Compound  Symmetry  Case  Theory  Remark  Work function [eV]  measured
tetragonal rhodium dioxide (RhO2)  P42/mnm  (001) surface, 9.3 Å thick film  PBEsol  -  5.54  -
WC-type MoN  P-6m2  (11-20) surface, 7.1 Å film  PBEsol  -  4.39  MoN (phase not stated): work function 5.33 eV (capacitor top electrode material)
(010)-oriented monoclinic TaWN2 surface  Cm  4.5 Å thick film  PBEsol  -  3.79  -
Zr2Si  I4/mcm  (101) surface, 8.2 Å film  LDA  -  3.58  -
(100)-oriented monoclinic Ti2GeSi3 surface  C2  4.2 Å thick film  PBEsol  -  4.30  -
L11 NiCu  R-3m  (11-20) surface, 7.5 Å film  PBE  -  4.42  -
monoclinic titanium aluminide (TiAl)  C2/m  (010) surface, 4.4 Å thick film  r²SCAN  -  3.59  -
YSb  -  (001) film, about 12 Å thick  PBEsol  -  4.17  -
(110)-oriented B2 CoFe surface  -  8.0 Å thick film  r²SCAN  -  4.92  -
orthorhombic titanium monoboride (TiB)  Pnma  (001) surface, 9.1 Å thick film  PBEsol  -  3.73  -
Bi2Sb2Se3Te3  -  Cl substitutional on Te (site 2 of 3) in a sheet, 1 of 6 replaced  PBE  doubtful  4.53  -
(110)-oriented half-Heusler ScAuSn surface  F-43m  9.1 Å thick film  vdW-DF-C09  -  3.94  -
ScTaPt2  Amm2  (010) surface, 8.7 Å film  PBE  -  3.88  -
PtBiTe  P213  (001) surface, 10.2 Å film  PBEsol  -  4.29  -
1T-chromium ditelluride  P-3m1  2D sheet, 4-layer  rev-vdW-DF2  -  5.29  -
(001)-oriented monoclinic CoIr2 surface  C2/c  6.5 Å thick film  PBEsol  -  5.40  -